Q: What does r2SCAN give for Zr3Ru2Pt (P4/mmm) (+3% biaxial strain in the (001) plane, other dimensions held)?
A: The calculated E_gap is 0.00 eV.